According to HSE06, N_O near the Al₂O₃/GaN(0001) interface (1.8 Å into the amorphous Al2O3 from interface 2, the N face, (000-1), of GaN against Al2O3, at a site bonded to 3 Al, Fermi level at the VBM of GaN, against N2 molecules and O2 molecules) (remark: one site in one model; not checked against measurements) has a ΔH_f (q = +1) of 4.65 eV and a ΔH_f (q = 0) of 5.19 eV.